{"compound": "aqueous conversion of [Pb(H3SiO4)(OH)(H2O)2] (seesaw, singlet, ligand bound by 1 O, protonated at O ×3) to [Pb(H2SiO4)(H2O)] (trigonal pyramidal, singlet, ligand bound by 2 O, protonated at O ×2)", "system": "balanced by liquid water; ligand, in any protonation state: silicate", "method": "PBE0-D3(BJ)/SMD//B3LYP-D4 with no outer waters", "remark": "not checked against measurements", "standard ΔG at 25 °C [kJ mol⁻¹]": 13.9}
{"compound": "β-Si3N4", "space_group": "P63/m", "system": "Si on N's site next to Si on N's site, charge -1, spin 1/2, on the N site with 3 Si at a mean 1.73 Å and the N site with 3 Si at a mean 1.73 Å, about C1 symmetry, nucleus: Si with 4 N at 1.72 to 1.80 Å, 2.7 Å from the atom with the most spin", "method": "r²SCAN on HSE06 geometries", "remark": "this charge is never the stable one", "Voronoi atomic spin population ρ [electrons]": 0.151}
{"compound": "aqueous-phase reaction of HF2⁻ with Ge(GeH3)(OH)2-GeH3 (Ge cluster model) that breaks the Ge-Ge bond", "system": "plus 3 explicit H2O, etchant conc. 1 M, proceeding associatively", "method": "r²SCAN-D4/SMD//B3LYP-D4", "remark": "this method missed its lab check; ωB97M-V's barriers for Ge and SiGe are far above those from measured etch rates", "overall free-energy barrier ΔG‡ (25 °C, largest climb from the reactants or any earlier minimum) [kJ mol⁻¹]": 102.3, "per-bond log10 TST rate (rate in s⁻¹) for 1 M etchant at T = 25 °C": -5.1}
{"compound": "Ni2Al3", "space_group": "P-3m1, no. 164", "system": "Na diffusion by exchange with a vacancy, replacing nickel, with a nickel-site vacancy as its partner", "method": "optB86b-vdW on r²SCAN geometries", "remark": "not checked against measurements; the host rearranges differently round the pair and the lone vacancy; in the lowest pair an atom of Al has filled the Ni vacancy and left its own site empty", "solute–vacancy binding enthalpy at 0 K (positive when the pair is bound) [eV]": 1.05}
{"compound": "clean InP(110)", "system": "O atom (bonded to H and O) of intact adsorbed H2O2, areal coverage of 0.68 per square nanometer", "method": "r²SCAN ΔSCF on r²SCAN+rVV10 geometries", "remark": "not checked against measurements; at best metastable, as a reacted form is lower; less sure, as electrons probably drifted into a level that the hole pulls down", "ΔBE(O 1s) vs. O bonded to H and O in H2O2(g) [eV]": -3.05, "final-state (core-hole screening) contribution to ΔE_B(O 1s), ref. O bonded to H and O in gaseous H2O2 [eV]": -3.52}
{"compound": "antipolar orthorhombic (Pbca) HfO2 with Sc on 9.38% of the cation sites and P on 9.38% of the cation sites", "system": "stress-free, one quasi-random Hf26Sc3P3O64 cell", "method": "LDA", "remark": "not checked against measurements", "calculated band gap (counting any defect levels) [eV]": 3.71}
{"compound": "β-carborundum", "system": "interstitial N, 1 × 10^20 defects per cm^3, each with charge +1 and 2 unpaired electrons, no phonon scattering by free carriers", "method": "r²SCAN + T-matrix and Boltzmann transport", "remark": "this method missed its lab check on dopants that give free carriers; the defect's scattering is probably a little low; leaves out scattering by the defect's spin or reorientation; may not be converged in the phonon mesh", "lattice thermal conductivity at 300 K with defect scattering from force-constant changes only (defect mass neglected) [W/(m K)]": 299}
{"compound": "α-cristobalite SiO2(101) with 4.9 Q3 silanols (single Si-OH) per nm²", "system": "reaction O-Ni(EtCp)* + H2O → O-Ni(OH)* + EtCpH (co-reactant's ligand exchange; following O-H* + Ni(EtCp)2 → O-Ni(EtCp)* + EtCpH; the grafted Ni is bonded to one O and one OH of the surface), 1.63 nm² slab cell", "method": "r²SCAN+rVV10", "remark": "this method missed its lab check on barriers; a lower path may exist", "E_a (relative to the adsorbed state) [eV]": 1.17, "transition-state energy relative to the separated reactants [eV]": 0.32, "E_b,rev referenced to the adsorbed products [eV]": 0.34, "energetic span of the reaction path, desorption included (largest rise from any state to a later one) [eV]": 1.75}